Computed values

crystal  space group  system  theory  result
Hf₃O₈Zr  No. 25  -1.6% biaxial strain parallel to (001)  GGA-PBE  distance from zirconium to the furthest atom in its first coordination sphere 2.062 Å; strain along the (001) plane normal 0.747 %
ZrNiSi2  Pmn21  +0.75% biaxial strain in the (100) plane  GGA-PBEsol  distance from zirconium to the furthest atom in its first coordination sphere 3.404 Å; strain along the (100) plane normal -0.628 %
CaSi₂Zr  No. 38  -1% biaxial strain parallel to (001)  GGA-PBEsol  distance from zirconium to the furthest atom in its first coordination sphere 3.070 Å; strain along the (001) plane normal 0.533 %
O₂Zr  No. 60  -  GGA-PBEsol  distance from zirconium to the furthest atom in its first coordination sphere 2.175 Å
HfZrTi2N4  Pmmm  -  GGA-PBEsol  distance from zirconium to the furthest atom in its first coordination sphere 2.218 Å
O₆Ti₂Zr  No. 5  +0.75% biaxial strain parallel to (100)  GGA-PBEsol  distance from zirconium to the furthest atom in its first coordination sphere 1.956 Å
HfO₈Ti₂Zr  No. 25  -  GGA-PBEsol  distance from zirconium to the furthest atom in its first coordination sphere 2.179 Å
BaO₆PbZr₂  No. 25  ε_[001] = +1.6%, uniaxial  GGA-PBEsol  distance from zirconium to the furthest atom in its first coordination sphere 2.266 Å; mean ε_trans -0.427 %
Ge₂HfSi₂V₂Zr  No. 25  ε_[001] = -2.25%, uniaxial  GGA-PBEsol  distance from zirconium to the furthest atom in its first coordination sphere 2.925 Å; mean ε_trans 0.795 %
Ba₂Se₆TiZr  No. 25  under an applied pressure of 1.5 GPa  GGA-PBE  distance from zirconium to the furthest atom in its first coordination sphere 2.672 Å; volume change -2.616 %
Se₄TiZr  No. 10  +1.2% biaxial strain parallel to (100)  r2SCAN+D3(BJ)  distance from zirconium to the furthest atom in its first coordination sphere 2.680 Å; strain along the (100) plane normal -0.645 %
S₂Te₂WZr  No. 6  ε_[010] = +0.8%, uniaxial  PBE+D3(BJ)  distance from zirconium to the furthest atom in its first coordination sphere 2.528 Å; mean ε_trans -0.167 %
GeO₈SiZr₂  No. 47  -1.5% biaxial strain parallel to (010)  GGA-PBEsol  distance from zirconium to the furthest atom in its first coordination sphere 2.083 Å; strain along the (010) plane normal 0.502 %
BaSrZr2O6  Amm2  -2.4% uniaxial strain along [001]  GGA-PBEsol  distance from zirconium to the furthest atom in its first coordination sphere 2.109 Å; mean ε_trans 0.663 %
O₈Ti₃Zr  No. 21  +3% biaxial strain parallel to (010)  GGA-PBE  distance from zirconium to the furthest atom in its first coordination sphere 2.101 Å; strain along the (010) plane normal -3.777 %
Sr3ZrHfTiO9  Amm2  -  LDA  distance from zirconium to the furthest atom in its first coordination sphere 2.097 Å